monoclinic La₃Cd₂As₆ (space group C2/m, No. 12), relaxed using the r2SCAN functional, b the shortest axis and a the longest | LAK | product ρλ of resistivity and mean free path (constant mean free path, from the conductivity's mean over directions): 38.4 ×10⁻¹⁶ Ω m²
entrance-channel complex of the gas-phase Hf(CH₃O)₃(NH₂) + NH₃ → Hf(CH₃O)₂(NH₂)₂ + CH₃OH protolysis, spin singlet | ωB97X-D3(BJ) | H-O distance (bond that the reaction forms): 2.70 Å | H-O Mayer bond order (bond that the reaction forms): 0.00
Mo_Al point defect close to the interface of amorphous Al₂O₃ on amorphous InGa₃Zn₂O₈, distance to interface 1 = 0.0 Å, in a-InGa₃Zn₂O₈, O coordination number 5 | TASK (remark: one site in one model; shallow levels aren't counted) | stable charge with the Fermi level at the VBM of amorphous InGa3Zn2O8: 3 e | stable charge with the Fermi level at the CBM of amorphous InGa3Zn2O8: 1 e
structurally rearranged OH-functionalized amorphous Ta₂O₅ surface following OH-to-Br ligand exchange at 0.8 nm⁻², 1.27 nm² slab cell | r2SCAN+rVV10 (remark: one patch of a glass that a learned potential made; the starting surface has a lower form) | highest occupied level of the slab's upper half (relative to vacuum): -6.76 eV | lowest unoccupied level of the slab's upper half (relative to vacuum): -3.28 eV
the aqueous cleavage of the Zn-O bond of Zn(OH)(H2O)2-OZn(OH)(H2O)2 (a cluster model of an oxide of In, Ga, Zn or Sn, such as IGZO or ITO) by Cl⁻, 3 further explicit waters, etchant at 1 mol/L, a path on which the metal first binds the new group | ωB97M-V/SMD//B3LYP-D4 (remark: this method missed its lab check; the metal has fewer neighbors than in many solids, so may react far more easily than its film; the metal may hold too few waters; ωB97M-V's barriers on metals are below measured ones; forms with a further bridge, which can be much lower, were left out) | gas-phase electronic part of the Gibbs energy barrier at 25 °C: 61.8 kJ/mol | continuum solvation part of the Gibbs energy barrier at 25 °C: -9.8 kJ/mol | zero-point part of the Gibbs energy barrier at 25 °C: -7.8 kJ/mol | thermal enthalpy part of the Gibbs energy barrier at 25 °C: 1.2 kJ/mol | entropic (-TΔS) part of the Gibbs energy barrier at 25 °C: -3.2 kJ/mol
SiH₄* → SiH₃* + H* on Ni-precovered, Si-terminated NiSi₂(111) (13.0 Ni/nm²), slab cell with a surface area of 1.15 nm² | harmonic transition-state theory on RPBE//rev-vdW-DF2 | log10 of the forward rate constant in s⁻¹ (200 °C): 12.0 | log10 of the forward rate constant in s⁻¹ (300 °C): 12.2 | log10 of the forward rate constant in s⁻¹ (400 °C): 12.3 | log10 of the backward rate constant in s⁻¹ (300 °C, per site at unit coverages): 9.9 | log10 of the reaction probability per collision from the gas (300 °C): 0.0
wurtzite ZnS with Mg on 4.17% of the cation sites, stress-free, one quasi-random Zn46Mg2S48 cell, uniform polarization reversal through the layered hexagonal structure | r2SCAN | spontaneous polarization (half the charge switched along c): 63.2 μC/cm²
amorphous In-Ga-O with In:Ga = 3:1, O atom (bonded to 3 In and 1 Ga at 1.98 to 2.32 Å), pristine, quenched model 6 | r2SCAN (remark: such values missed their lab check; a learned potential made the glass) | quadrupole coupling C_Q of ¹⁷O: 3.07 MHz | field-gradient asymmetry η: 0.31